DFT results

- InAlP2 (P-4m2), Pt on In's site: HSE06 hybrid DFT nearest-neighbour Pt–P distance, charge state +1 2.35 Å, displacement of Pt from the lattice site in charge state +1 0.02 Å, nearest-neighbour Pt–P distance, charge state 0 2.34 Å, displacement of Pt from the lattice site in charge state 0 0.03 Å, nearest-neighbour Pt–P distance, charge state -1 2.38 Å, displacement of Pt from the lattice site in charge state -1 0.01 Å